r2SCAN+rVV10 gives an uncharged 180° domain wall in an NbOI2-type monolayer of NbOFCl (Cl and F on alternate bridges, with the metals paired across Cl) (started within a pair of chains, two walls per 4 cells) (remark: not checked against measurements; the wall may be at a saddle, and functionals differ widely) a domain wall energy (negative if stripe domains are favored) of -1.07 meV/Å, a wall width w from the largest gradient between rows of 2.8 angstrom and a peak polar displacement between the walls normalised to that of the uniformly polarised layer of 1.02.